DFT results

## Pd(111) deposited on TiO2(101) (anatase type)
r2SCAN+rVV10 results
equilibrium interface separation deq: 1.99 angstrom

## Ni(111) deposited on Al2O3(11−20) (corundum type)
r2SCAN+rVV10 results
equilibrium interface separation deq: 1.70 angstrom

## Co(0001) deposited on ruthenium diboride-structured OsB2(210)
r2SCAN+rVV10 results
equilibrium interface separation deq: 1.28 angstrom

## Li(110) on TaN(10−11) (ε-TaN structure)
r2SCAN+rVV10 results
equilibrium interface separation deq: 1.35 angstrom